First-principles data

Q: What does r2SCAN+rVV10 give for HgCN2 (mercury(II) cyanamide) (P21/c) (+1.2% strain applied along the [001] axis)?
A: The longest center-to-vertex distance in the N coordination polyhedron is 1.280 angstrom and the ⟨ε_⊥⟩ is -0.273 %.

Q: What does r2SCAN give for MnZn3Se4 (P-42m)?
A: The total magnetic moment per atom is 0.00 μB/atom.

Q: What does LDA (VWN) give for rock-salt SrO (Fm-3m) (-1.6% uniaxial strain along [111])?
A: The theoretical E_gap is 3.13 eV.
Experiment gives unstrained SrO (Fm-3m) a band gap of 5.8 eV.

Task: estimate the PET-OMAD-S (machine-learned potential) result for Mg5ZnS2Te4 (P3m1).
Answer: compression modulus 42 GPa

Task: estimate the r2SCAN+D3(BJ)-ATM result for ScZrRhCu (F-43m).
Answer: D(E) averaged from about 0.2 eV below to about 0.2 eV above E_F 0.684 states/eV per atom and mean Fermi speed 4.283 10⁵ m/s

Q: What does HSE06 give for In2MnHgF6 (Fm-3m)?
A: The total magnetic moment per atom is 0.30 μB/atom.

Q: What does r2SCAN give for B5PAsSb3 (Imm2) (at 1 GPa)?
A: The theoretical E_gap is 0.21 eV.

Task: estimate the PBEsol result for Cs4TlBr5 (I4) (under biaxial strain of +1% in the (001) plane).
Answer: energy relative to the unstrained structure 0.909 meV atom⁻¹ and average of the two in-plane principal stresses (tension taken as positive) 0.319 GPa

Task: estimate the PET-MAD-S 1.6 (machine-learned potential) result for ordered BeZnS0.5Te1.5 (Pmm2) (remark: without LO-TO splitting).
Answer: highest Γ-point phonon frequency 509 1/cm

Task: estimate the r2SCAN result for InGa3Al2N6 (C222).
Answer: lowest zone-center optical phonon frequency (negative if imaginary) 150.4 1/cm, average κ_L at 300 K 66.47 W/mK and isotropic average of the lattice thermal conductivity tensor at 300 K in the absence of isotopic disorder 68.65 W/mK

Q: What does optB88-vdW give for ScO2 (scandium dioxide) (P-1) (+3% axial strain along [001] at fixed cross-section)?
A: The D(E) averaged from about 0.2 eV below to about 0.2 eV above E_F is 0.331 states/eV per atom.

Q: What does PBEsol give for Cd6TeSe5 (Cm) (remark: doubtful: the gap is so narrow that the bands may be inverted)?
A: The CBM effective mass is 0.04 m0.

Q: What does HSE06 give for Nb2WB6 (R-3m)?
A: The lowest zone-center optical phonon frequency (negative if imaginary) is 108.7 1/cm.

Q: What does MACE-MPA-0 (machine-learned potential) give for ordered TaIn0.5Al0.5 (I-4m2)?
A: The lowest zone-center optical phonon frequency (negative if imaginary) is 64.36 1/cm.

Task: estimate the LDA result for RbIrS2 (R-3m).
Answer: cell volume per atom 19.9 Å³/atom

Q: What does TM give for LaTa2Ir2 (I4/mmm)?
A: The D(E) averaged from about 0.2 eV below to about 0.2 eV above E_F is 0.642 states/eV per atom.

Q: What does PET-OMat-S (machine-learned potential) give for Ru2RhAl3 (Cmmm)?
A: The formation energy from the elements is -0.81 eV per atom.

Task: estimate the PET-OMat-S (machine-learned potential) result for ordered Mg0.4Hg0.2Zn0.4Se (R3m).
Answer: compression modulus 48 GPa

Q: What does PBEsol give for MoRu2Ni (P-6m2)?
A: The Debye temperature from elastic wave velocities is 462.1 K.

Task: estimate the r2SCAN+D3(BJ) result for LiAgGeO3 (P212121) (remark: doubtful: the cell and its end members may not have kept one structure).
Answer: mixing enthalpy with respect to P212121 Ag2GeO3 and P212121 Li2GeO3 -13.23 meV atom⁻¹

Q: What does HSE06 give for VMnAs (P4/nmm)?
A: The total magnetic moment per atom is 0.00 μB/atom.

Q: What does r2SCAN give for Hf2Ge (I4/mcm) (shear strain of +3% between the [001] and [110] directions)?
A: The lowest zone-center optical phonon frequency (negative if imaginary) is 92.32 1/cm.

Task: estimate the HSE06 result for ordered MgS0.5Se0.25Te0.25 (Cm).
Answer: theoretical E_gap 2.84 eV

Task: estimate the r2SCAN result for Ti6BP2 (P-62m).
Answer: unit-cell edge length a 6.565 angstrom, c lattice constant 3.367 angstrom, density 4.756 g cm⁻³ and nearest-neighbor distance averaged over all atoms 2.463 angstrom